Calculated properties

r²SCAN on r²SCAN+rVV10 geometries run on bare (111)-oriented copper surface, surface Cu atom (bonded to 9 Cu, and to O of the adsorbate; 0.1 Å above the adsorbate-free surface's top heavy atom) beside intact adsorbed SiMe3(OH), coverage = 1.14/nm2 finished: ground-state Bader charge of Cu = 0.16 e, Bader charge on Cu in the core-hole state, including the charge of the hole = 0.66 e